Calculated properties

MgHfZn2 (Fm-3m); r2SCAN; volume: 17.1 Å^3/atom